When Co3Al2Ge2 in Immm, #71 (on the lattice of Co3Ga2Ge2) is calculated with PBEsol+DMFT, the computed band gap is 0.00 eV.
When Hf2ZrS2Se4 in P3m1, #156 is calculated with MN15, the computed band gap is 2.41 eV.
When WSiO4 in I41md (on the lattice of RuWO4) is calculated with SOGGA, the computed band gap is 0.00 eV.
When Co2RhNi3Cd6 in Immm, #71 is calculated with HSE06, the computed band gap is 0.00 eV.